Simulation summary

(001) NbK2Cl2Br4 surface [C2/m], thickness t = 5.9 Å / r2SCAN / ⟨dNN⟩ 2.673 Å / distance between the top and bottom atomic planes of the slab 3.036 Å / min. internuclear distance 2.393 Å
(001) FeLa3C3 surface [Cmcm], thickness t = 13.6 Å / PBEsol / ⟨dNN⟩ 2.104 Å / distance between the top and bottom atomic planes of the slab 10.93 Å / min. internuclear distance 1.758 Å